Crystal	Space group	System	Method	Remark	Result
WC	P$\bar{6}$m2, No. 187	platinum on the tungsten site ($\mathrm{Pt_{W}}$), chemical potentials bounded by the elemental phases or spontaneous vacancy formation, competing compounds not considered	optB86b-vdW on r²SCAN geometries	not checked against measurements	heat of solution of bulk platinum at the W-rich limit 3.32 eV; heat of solution of bulk platinum at the C-rich limit 2.83 eV
a-Ga$_{2}$O$_{3}$	-	one Kr atom, lowest-energy site in one cell, centered 2.38 Å from the nearest atom of the pristine glass, shortest contact Kr–O 2.68 Å	r²SCAN+rVV10	not checked against measurements; a learned potential made the glass	energy of solution from the gas phase (negative if energetically favourable) 1.20 eV; zero-point energy correction to the solution energy 0.03 eV
ZrB$_{2}$	P6/mmm, No. 191	cadmium on the zirconium site ($\mathrm{Cd_{Zr}}$)	PBEsol on r²SCAN geometries	not checked against measurements; may not be converged with the cell's size	Cd impurity formation energy, referenced to bulk Cd and bulk Zr 5.67 eV
WN	Pm-3m	S trapped at a vacancy of N, S next to 4 W and 8 N, including the vacancy's formation, S taken from S2 gas, removed N referred to the pure element	RPBE on rescaled r²SCAN geometries	not checked against measurements	dissolution energy neglecting zero-point vibrations 1.72 eV; heat of solution with the ZPE correction calculated in r2SCAN 1.77 eV